{"compound": "η-Mn3N2", "method": "r²SCAN", "mean net atomic charge of Mn from Bader analysis [e]": 1.07, "mean net atomic charge of N from Bader analysis [e]": -1.61}
{"compound": "Sr3Cu2In4", "space_group": "C2/m", "method": "r²SCAN", "mean net atomic charge of Sr from Bader analysis [e]": 1.34, "mean net atomic charge of Cu from Bader analysis [e]": -0.66, "mean net atomic charge of In from Bader analysis [e]": -0.68}
{"compound": "V3(PO4)2", "space_group": "P2_1/c", "method": "r2SCAN+U", "mean net atomic charge of V from Bader analysis [e]": 1.57, "mean net atomic charge of P from Bader analysis [e]": 3.86, "mean net atomic charge of O from Bader analysis [e]": -1.55}
{"compound": "PtAg4Au", "space_group": "P4/mmm", "method": "r²SCAN", "mean net atomic charge of Pt from Bader analysis [e]": -0.31, "mean net atomic charge of Ag from Bader analysis [e]": 0.13, "mean net atomic charge of Au from Bader analysis [e]": -0.22}
{"compound": "Pd3Au12In", "space_group": "P4/mmm", "method": "r²SCAN", "mean net atomic charge of Pd from Bader analysis [e]": 0.08, "mean net atomic charge of Au from Bader analysis [e]": -0.10, "mean net atomic charge of In from Bader analysis [e]": 0.96}
{"compound": "Hf2Zr2Ti3", "space_group": "C2/m", "method": "r²SCAN", "mean net atomic charge of Hf from Bader analysis [e]": -0.05, "mean net atomic charge of Zr from Bader analysis [e]": -0.40, "mean net atomic charge of Ti from Bader analysis [e]": 0.30}
{"compound": "LaEuCoH6", "space_group": "F-43m", "method": "r²SCAN", "mean net atomic charge of La from Bader analysis [e]": 1.68, "mean net atomic charge of Eu from Bader analysis [e]": 1.37, "mean net atomic charge of Co from Bader analysis [e]": 0.32, "mean net atomic charge of H from Bader analysis [e]": -0.56}
{"compound": "Ba6SbS4", "space_group": "Cmcm", "method": "r2SCAN+rVV10", "mean net atomic charge of Ba from Bader analysis [e]": 1.33, "mean net atomic charge of Sb from Bader analysis [e]": -1.90, "mean net atomic charge of S from Bader analysis [e]": -1.48}
{"compound": "Y2InSn", "space_group": "P4/mmm", "method": "r²SCAN", "mean net atomic charge of Y from Bader analysis [e]": 1.34, "mean net atomic charge of In from Bader analysis [e]": -1.15, "mean net atomic charge of Sn from Bader analysis [e]": -1.53}
{"compound": "Hf2MnCo2", "space_group": "Immm", "method": "r²SCAN", "mean net atomic charge of Hf from Bader analysis [e]": 1.40, "mean net atomic charge of Mn from Bader analysis [e]": 0.00, "mean net atomic charge of Co from Bader analysis [e]": -1.40}
{"compound": "CaCo6P4", "space_group": "P-6m2", "method": "r²SCAN", "mean net atomic charge of Ca from Bader analysis [e]": 1.31, "mean net atomic charge of Co from Bader analysis [e]": 0.17, "mean net atomic charge of P from Bader analysis [e]": -0.59}
{"compound": "CsAlP2Se7", "space_group": "C2", "method": "r2SCAN+rVV10", "mean net atomic charge of Cs from Bader analysis [e]": 0.83, "mean net atomic charge of Al from Bader analysis [e]": 2.23, "mean net atomic charge of P from Bader analysis [e]": 0.53, "mean net atomic charge of Se from Bader analysis [e]": -0.59}
{"compound": "BaLaAs2S6", "space_group": "P2_1/c", "method": "r2SCAN+rVV10", "mean net atomic charge of Ba from Bader analysis [e]": 1.50, "mean net atomic charge of La from Bader analysis [e]": 1.92, "mean net atomic charge of As from Bader analysis [e]": 0.90, "mean net atomic charge of S from Bader analysis [e]": -0.87}
{"compound": "Ba2Fe2P2N", "space_group": "C2/m", "method": "r²SCAN", "mean net atomic charge of Ba from Bader analysis [e]": 1.33, "mean net atomic charge of Fe from Bader analysis [e]": 0.77, "mean net atomic charge of P from Bader analysis [e]": -1.35, "mean net atomic charge of N from Bader analysis [e]": -1.51}
{"compound": "Fe3O2(BO3)", "space_group": "P2/m", "method": "r2SCAN+U", "mean net atomic charge of Fe from Bader analysis [e]": 1.63, "mean net atomic charge of B from Bader analysis [e]": 2.41, "mean net atomic charge of O from Bader analysis [e]": -1.46}
{"compound": "Rb4U3SnS12", "space_group": "Im-3m", "method": "r2SCAN+rVV10", "mean net atomic charge of Rb from Bader analysis [e]": 0.85, "mean net atomic charge of U from Bader analysis [e]": 2.14, "mean net atomic charge of Sn from Bader analysis [e]": 1.34, "mean net atomic charge of S from Bader analysis [e]": -0.93}